Calculated properties

ScZrPt2 (space group Cmcm) was studied in r²SCAN, where its average volume per atom equals 18 A^3/atom.
Within r²SCAN+U, TlNiTeO₆ (space group P4₂nm) is found to have an effective mass of electrons in the (001) plane of 4.6 m₀ and a me* along c of 4.5 m₀.
BaY2O4 (space group Fd-3m) was studied in r²SCAN, where its K/G equals 3.30, its longitudinal sound velocity equals 5.55 km s⁻¹, its transverse wave speed cT equals 2.58 km s⁻¹, its average sound speed v_avg equals 2.90 km s⁻¹, its Debye temperature equals 332 K and its minimum lattice thermal conductivity equals 0.88 W m-1 K-1.
Sc3ZrRu2 (space group P4/mmm) was studied in r²SCAN, where its resistivity–mean free path product along the worst axis equals 19.4 ×10⁻¹⁶ Ω m².
Within r²SCAN+U shifted to the HSE06 gap, LiMnAsO4 (space group Pnma) is found to have a refractive index along the a axis at 589 nm of 1.79, a refractive index along the b axis at 589 nm of 1.77 and a refractive index along the c axis at 589 nm of 1.82.
Within GW (G0W0@r²SCAN), SbS2 (space group C2/m) is found to have a calculated electronic band gap of 1.4 eV.
Na2NbF7 (space group C2/c) was studied in r²SCAN + spin-orbit coupling, where its spin-splitting energy ΔE (VB) equals 0.00 meV, its α (VB spin splitting) equals 0.00 eV Å, its magnitude of the conduction-band spin splitting equals 0.00 meV and its spin-splitting strength α in the conduction band equals 0.00 eV Å.
ZrTiSi (space group P4/nmm) was studied in r²SCAN, where its resistivity–mean free path product along the worst axis equals 27.3 ×10⁻¹⁶ Ω m².
Within r²SCAN, W₂Fe₃Ir₄ (space group C2/m) is found to have a site-resolved magnetic moment (W) of -0.25 Bohr magnetons.
Within r²SCAN, Y₂PtSi₂ (space group P4/mbm) is found to have a shortest Si–Si distance of 2.46 Å, a nearest-neighbour bond length d(Pt–Si) of 2.52 Å and a nearest-neighbour bond length d(Y–Si) of 2.88 Å.
Mg15Co (space group P-6m2) was studied in r²SCAN, where its Co 3d partial density of states at the Fermi level per eV per Co atom equals 0.60.
Within r²SCAN, Ta3W2Pd (space group P4/mmm) is found to have a N(EF) including spin-orbit coupling of 0.79 per eV per atom.
CaRuIrGe₂ (space group I4̄m2) was studied in r²SCAN, where its unscreened intraband plasma energy equals 3.77 eV, its lowest bare plasma energy over all polarisations equals 3.47 eV, its position of the lowest plasmon resonance equals 15.40 eV, its fraction of incident sunlight absorbed by an opaque specimen equals 53 %, its visible light transmittance of a 10 nm film equals 32 % and its spectral width of the indefinite-permittivity range equals 0.00 eV.
Within r²SCAN, NaGd₃Ti₂Sb₂O₁₄ (space group C2/m) is found to have an average Bader volume of Na of 8.0 Å³, an average Bader volume of Gd of 14.4 Å³, an average Bader volume of Ti of 6.8 Å³, an average Bader volume of Sb of 8.8 Å³ and an average Bader volume of O of 13.5 Å³.
Within r²SCAN, Rb₂HfMoN₄ (space group I4̄) is found to have a mh (∥ ab) of 0.89 m₀ and a m*h,∥c of 1.5 m₀.
Within r²SCAN+rVV10, K₃AuSe₁₃ (space group P2/c) is found to have an average Bader volume of K of 21.1 Å³, an average Bader volume of Au of 24.8 Å³ and an average Bader volume of Se of 30.8 Å³.
Within HSE06, CaZnOSe (space group Pca2₁) is found to have a calculated electronic band gap of 3.0 eV.
SrPd₂In₂ (space group P4/nmm) was studied in r²SCAN, where its electric field gradient Vzz at Sr equals 0.27 ×10²¹ V/m², its η of the EFG at Sr equals 0.00, its magnitude of e²qQ/h at the Sr site equals 1.97 MHz and its highest nuclear quadrupole resonance frequency of strontium equals 0.328 MHz.
Within r²SCAN, Y₆N₃SeS₂ (space group C2/m) is found to have a resistivity–mean free path product along the worst axis of 25.9 ×10⁻¹⁶ Ω m².
Sr₂Ca₆La (space group P6̄m2) was studied in r²SCAN, where its ΔEf equals 0.1 eV atom⁻¹.
Within r²SCAN+rVV10, C₉H₁₅NO₇S (space group P1) is found to have an elastic stiffness C44 of 12.6 GPa, an elastic stiffness C55 of 6.4 GPa, an elastic stiffness C66 of 5.8 GPa, an elastic stiffness C14 of -2.4 GPa, an elastic stiffness C15 of -2.2 GPa and an elastic stiffness C16 of -1.7 GPa.
In experiments on Ca3Ga2Ge3O12 (Ia-3d), the Debye temperature is 565 K (garnet, single crystal, from elastic constants, from measured elastic constants, Brillouin scattering). Within r²SCAN, Ca3Ga2Ge3O12 (space group Ia-3d) is found to have a K/G of 1.82, a longitudinal sound velocity of 7.29 km s⁻¹, a transverse wave speed cT of 4.10 km s⁻¹, an average sound speed v_avg of 4.56 km s⁻¹, a Debye temperature of 602 K and a minimum lattice thermal conductivity of 1.7 W m-1 K-1.
Within r²SCAN, Y₂Rh₃ZnSi₄ (space group P4̄m2) is found to have an ε2^inter(3 eV) of 9.5 and an ε2^inter(5 eV) of 7.5.
Within r²SCAN, HfZrCu (space group P4/mmm) is found to have a Hf 5d partial density of states at the Fermi level per eV per Hf atom of 0.42, a Zr 4d partial density of states at the Fermi level per eV per Zr atom of 0.47 and a Cu 3d partial density of states at the Fermi level per eV per Cu atom of 0.068.
Within r²SCAN, NaV₅Se₈ (space group Cm) is found to have an average volume per atom of 21 A^3/atom.
C₃H₅N₅O₂ (space group C2/c) was studied in r²SCAN+rVV10, where its electron density-of-states effective mass equals 9.3 m₀, its effective density of states in the conduction band at 300 K equals 7.2e+20 cm⁻³, its energy separation to the next conduction band equals 0.00 eV, its hole effective mass equals 15 m₀, its density-of-states mass md* for holes equals 15 m₀ and its valence band effective density of states Nv at 300 K equals 1.5e+21 cm⁻³.
Within r²SCAN+rVV10, RbCd₃Cl₇ (space group C2/m) is found to have a nearest-neighbour bond length d(Cd–Cl) of 2.54 Å and a nearest-neighbour bond length d(Rb–Cl) of 3.28 Å.
Lu₂Ni₂In (space group Cmmm) was studied in r²SCAN, where its B0 equals 92 GPa.
Within HSE06, BaFe(PO₄)(OH) (space group P2₁2₁2₁) is found to have a calculated smallest direct gap of 4.20 eV.
Within r²SCAN, Hf₄FeGa₃ (space group Pmm2) is found to have a maximum sphere-projected spin moment of 1.96 Bohr magnetons.
Sr₂MnSbO₆ (space group I4/m) was studied in r²SCAN+U, where its Mn 3d electron count per atom (filled states) equals 4.9, its band center ε_3d − E_VBM of occupied Mn states equals -3.95 eV, its Sb 5s electron count per atom (filled states) equals 0.7, its band center ε_5s − E_VBM of occupied Sb states equals -8.99 eV, its Sb 5p electron count per atom (filled states) equals 1.0 and its band center ε_5p − E_VBM of occupied Sb states equals -5.69 eV.
Within r²SCAN, Ca₂RuGaN (space group P4/mmm) is found to have an ε2^inter(3 eV) of 4.5 and an ε2^inter(5 eV) of 4.8.